Calculated properties

DFT-r2SCAN predicts that Hg3AsS4Br (space group P6_3mc, No. 186) has a field gradient Vzz (Hg) of 39.3 ×10²¹ V/m², a field gradient's asymmetry (Hg) of 0.40, a quadrupole coupling size (Hg) of 368 MHz and a highest NQR line (Hg) of 189 MHz.
r2SCAN+rVV10 predicts that the 197Au Mössbauer effect in AuSbS3 (space group P2_1/c, No. 14) has a quadrupole splitting (Au) of 1.43 mm/s, a field gradient Vzz (Au) of 12.8 ×10²¹ V/m² and a field gradient's asymmetry (Au) of 0.59.
r2SCAN+rVV10 predicts that Tl2CuHgBr5 (space group Cmc2_1, No. 36) has a field gradient Vzz (Hg) of -8.63 ×10²¹ V/m² and a field gradient's asymmetry (Hg) of 0.58.
r2SCAN+rVV10 with HSE06 band edges predicts that P63/mmc Sm(0001) on R3m GeTe(11-20) (remark: this method failed a lab check: a barrier's change between two metals on one substrate; 4f levels left out) has a hole barrier of 0.28 eV.
r2SCAN+rVV10 predicts that the 197Au Mössbauer effect in CsAuTe3 (space group C2/c, No. 15) has a quadrupole splitting (Au) of -4.51 mm/s, a field gradient Vzz (Au) of -42.5 ×10²¹ V/m² and a field gradient's asymmetry (Au) of 0.01.
DFT-r2SCAN gives Sc2Ir5ZnSi2 (space group P4/mbm, No. 127) a field gradient's asymmetry (Si) of 0.46.
r2SCAN with spin–orbit coupling gives Mn2RuSn (space group I-4m2, No. 119) a magnetic anisotropy constant of 0.14 MJ/m³ and a magnetic anisotropy energy of 0.027 meV per magnetic atom.
r2SCAN with spin–orbit coupling gives InAsTe3 (space group P2_1/m, No. 11) (remark: The undoped crystal's own electrons and holes change the coefficient by 10 μV/K or more up to 10²⁰ per cm³ at 300 K, up to 10²¹ at 600 K and up to 10²¹ at 900 K, and the second set's often at heavier doping and lower temperature too. Those values, of which some even have their sign reversed, hang on the overlap, and on giving electrons and holes the same relaxation time. r2SCAN can close a real gap. HSE06 gives these bands a gap of 0.09 eV) a undoped Seebeck coefficient (third, 900 K) of 14 μV/K.